## AlRuF₆ (R3̄)
r²SCAN results
shortest Al–F bond length: 1.81 Å
shortest Ru–F bond length: 2.00 Å

## WCr₂Al (Fm3̄m)
r²SCAN results
theoretical electronic band gap: 0.00 eV